Simulation summary

(O2)RhF5 (C2/m) was studied in r²SCAN+rVV10, where its g(EF) equals 0.74 per eV per atom.
Within r²SCAN+rVV10 with HSE06 band edges, a Bi2Te2S/phosphorene heterobilayer is found to have a conduction-band offset (Bi2Te2S minus phosphorene) of -1.205 eV.